Simulation summary

| Compound | Symmetry | Functional | Remark | Result | expt. |
|---|---|---|---|---|---|
| Mg₆AlS₈ | Fm3̄m | DFT (r2SCAN) | - | first-neighbor distance r(Al–S) 2.44 Å; first-neighbor distance r(Mg–S) 2.58 Å | - |
| LaBi₂O₄F | P4/mmm | DFT (r2SCAN) | elastically unstable | crystal density 7.99 g cm⁻³ | - |
| copper niobate | P1̄ | r2SCAN+U | - | first-neighbor distance r(Nb–O) 1.79 Å; first-neighbor distance r(Cu–O) 1.96 Å | - |
| K₂HgSnSe₄ | I4̄2m | r2SCAN+rVV10 | - | energy above hull (E_hull) 0.0 meV/atom; crystal binding energy relative to isolated atoms 2.99 eV atom⁻¹; crystal density 5.28 g cm⁻³; formation energy with SOC -0.879 eV atom⁻¹ | K2HgSnSe4 (tetragonal): density 5.237 g/cm³ (calculated from X-ray cell) |
| LaPu2O6 | Cm | r2SCAN+U | - | formation energy per atom -3.49 eV atom⁻¹ | - |
| CrTi₄S₈ | C2/m | DFT (r2SCAN) | - | volume per atom 18.1 Å^3/atom | - |
| Cs₅IBr₄ | I4/mmm | r2SCAN+rVV10 | - | first-neighbor distance r(Cs–Br) 3.58 Å; first-neighbor distance r(Cs–I) 3.67 Å | - |
| Ni2PtBi6 | P-31m | r2SCAN+rVV10 | - | absolute value of eQV_zz/h at the bismuth nucleus 307 MHz; highest ν_NQR(Bi) 50.6 MHz | - |
| Ni3PtCu | C2/m | DFT (r2SCAN) | - | average Ni Bader charge 0.15 e; average Pt Bader charge -0.62 e; average Cu Bader charge 0.18 e | - |
| ScMgPdSn | F4̄3m | DFT (r2SCAN) | - | Fermi-level density of states g(E_F) in the presence of SOC 0.36 per eV per atom | - |
| CoRu4Ir4 | I4/mmm | DFT (r2SCAN) | - | calculated E_gap 0.00 eV | - |
| Sr₂AgGa₄Ge₃ | P4̄m2 | DFT (r2SCAN) | - | occupation n_4s per Ge atom 1.4; occupied Ge 4s band center relative to the Fermi level -8.84 eV; occupation n_4p per Ge atom 3.0; occupied Ge 4p band center relative to the Fermi level -3.65 eV | - |
| Sc₂Ir₂Al | Immm | DFT (r2SCAN) | - | elastic stiffness C11 243 GPa; elastic stiffness C12 120 GPa; elastic stiffness C13 118 GPa; elastic stiffness C22 338 GPa; elastic stiffness C23 74.8 GPa; elastic stiffness C33 206 GPa | - |
| Sr₄AuIn₃ | P4/mmm | DFT (r2SCAN) | - | average Sr Bader charge 1.29 e; average Au Bader charge -1.46 e; average In Bader charge -1.24 e | - |
| Ir₂GaAl | Fm3̄m | DFT (r2SCAN) | - | interband imaginary permittivity ε″ at 3 eV 14; interband imaginary permittivity ε″ at 5 eV 7.5 | - |
| Mg₃CuGa₃ | C2/m | DFT (r2SCAN) | - | volume per atom 18.2 Å^3/atom | - |